DFT results

Task: estimate the N12-SX result for the (010) surface of monoclinic Cs2SiH2F4 [C2/m, #12] (5.9 Å thick film).
Answer: electron affinity 1.29 eV

Q: What does PBEsol give for Si substituting for In in CuInTe2 [I-42d] (1 in 8)?
A: The calculated gap between filled and empty levels is 0.000 eV.

Q: What does HSE06 give for a neutral B interstitial in La2GaSb4 [P-4m2] (28-atom cell, from the pure elements) (remark: doubtful: it includes the strain energy of another functional's geometry)?
A: The formation energy is 2.94 eV.

Q: What does r2SCAN give for monoclinic TiCrP8 [C2, #5] (remark: doubtful)?
A: The calculated band gap is 0.00 eV.